At the a learned potential, on a structure that the potential relaxed and DFT didn't level, MnPb$_2$O$_6$ (space group No. 149) shows a volume after relaxation with a machine-learning interatomic potential instead of DFT of 11.87 A^3/atom, a MLIP formation energy (MLIP-relaxed structure, no DFT relaxation) of -1.150 eV/atom and a machine-learned force field energy above the hull of competing phases (MLFF-optimised geometry, not optimised by DFT) of 102 meV per atom.